Crystal & System & Theory & Remark & Result \\
\hline
a free-standing (010) film of 12 cation layers cut from polar orthorhombic (Pca21) HfO2 & polar axis c, bare & one-shot HSE06 on r2SCAN+rVV10 orbitals and geometries & not checked against measurements & surface energy per unit area (mean of both faces) 1.93 J/m2; relative energy with the bulk monoclinic (P21/c) phase set to zero 336.4 meV per cation; energy of the parent bulk crystal relative to the bulk monoclinic (P21/c) phase 71.9 meV per cation \\
a free-standing (111) film of 8 cation layers cut from polar orthorhombic (Pca21) ZrO2 & polar axis c, with 4 H2O taken up on each face and 1 × (H⁺ taken off on the positive face and H⁺ added on the negative face) per 46 Å² cell & LDA on r2SCAN+rVV10 geometries & not checked against measurements & surface energy per unit area (mean of both faces, relative to the crystal and free H2O at 0 K) -0.73 J/m2; E_form from bulk monoclinic P21/c and free molecular H₂O at 0 K -90.8 meV per cation; energy of the parent bulk crystal relative to the bulk monoclinic (P21/c) phase 40.1 meV per cation; ΔE_ads per cell for H₂O on the clean film (negative for exothermic adsorption) -13.484 eV \\
a free-standing (100) film of 6 cation layers cut from antipolar orthorhombic (Pbca) Hf0.5Zr0.5O2 & indexed on a 10.0 × 5.2 × 5.1 Å cell, Hf and Zr in alternate planes, 1×2 cell, bare & r2SCAN on r2SCAN+rVV10 geometries & not checked against measurements & surface energy per unit area (mean of both faces) 1.99 J/m2; relative energy with the bulk monoclinic (P21/c) phase set to zero 588.7 meV per cation; energy of the parent bulk crystal relative to the bulk monoclinic (P21/c) phase 40.9 meV per cation; abs(E_vac(top face) − E_vac(bottom face)) 0.00 eV \\